With r2SCAN+rVV10, we obtain for Bi2IrVTe6 (#4) (remark: the magnetic order is undecided) a largest atomic moment of 2.46 μB, a magnetisation of 0.12 T, a size of the spin polarisation at Fermi level of 17 % and a lead of parallel spins over the best other order of 0.0 meV per magnetic atom. With PBEsol, we obtain for AlNb2O6 (P42/mnm) a bulk modulus of 240 GPa. With r²SCAN, we obtain for GeIrO3 (P-1) a density of 10.09 g/cm³, an energy above competing phases of 129 meV/atom, a cohesive energy of 5.15 eV/atom and a states at Fermi level of 0.25 per eV per atom. Calculations on Rh3V2O10 (#113) with r2SCAN+rVV10 yield a volume of 10 Å³ per atom. With r²SCAN, we obtain for Au7Sn2C (#147) a volume of 20 Å³ per atom. Calculations on MnScCr2Te6 (#162) with r2SCANh (remark: the magnetic order is undecided) yield a largest atomic moment of 4.46 μB, a magnetisation of 0.45 T and a lead of parallel spins over the best other order of 34 meV per magnetic atom. Calculations on Ti3Mo2C3N2 (#166) with r²SCAN yield a formation energy of -1.0 eV per atom. Calculations on the (10-11) face of Ta3CN (#156) with r²SCAN yield a surface energy of 2.3 J/m². With r²SCAN, we obtain for InZr3N5 (#8) a formation energy of -1.3 eV per atom. Calculations on the (010) face of Cs2CoBr4 (#62) with r2SCAN+rVV10 yield a surface energy of 0.2 J/m². With r²SCAN, we obtain for CaMn3Ge (Pmma) a largest atomic moment of 3.94 μB, a magnetisation of 0.00 T, a size of the spin polarisation at Fermi level of 0.00 % and a lead of parallel spins over the best other order of -253 meV per magnetic atom. Calculations on LaBiO2 (#2) with r2SCAN+rVV10 yield a net magnetic moment of 0.0 μB per atom. Calculations on CoMnSe3 (Pmn21) with r2SCAN+rVV10 yield a density of 6.02 g/cm³, an energy above competing phases of 117 meV/atom, a cohesive energy of 3.78 eV/atom and a states at Fermi level of 0.28 per eV per atom. Calculations on Cu2ScAlO4 (#194) with r²SCAN yield a calculated least direct gap of 1.20 eV. Calculations on BiMnF6 (#84) with r2SCAN+U+rVV10 yield a density of 6.38 g/cm³ and an energy above competing phases of 49 meV/atom. Calculations on Mo3Co4Si5 (#25) with r²SCAN yield a largest atomic moment of 0.93 μB, a magnetisation of 0.00 T, a size of the spin polarisation at Fermi level of 0.00 % and a lead of parallel spins over the best other order of -16 meV per magnetic atom.